r²SCAN+rVV10 run on NaMnHS (Cc) finished: enthalpy of formation = -0.70 eV atom⁻¹
DFT (r2SCAN) run on ErFe4P2 (No. 136), no spin finished: compression modulus = 225 GPa
hybrid DFT (HSE06) run on TiAuAl (No. 216) finished: computed smallest valence-to-conduction band separation at the same k-point = 1.23 eV
hybrid DFT (HSE06) run on CsAcNb2O7 (No. 123) finished: computed energy band gap = 3.16 eV